DFT results

Q: What does r²SCAN give for a Sb-for-Al substitution (SbAl) in ordered Ga0.875Al0.125As (space group F-43m) (atomically ordered alloy)?
A: The shortest Sb–As separation, defect charge 0 is 2.69 Å and the off-centre displacement of the Sb atom at charge 0 is 0.50 Å.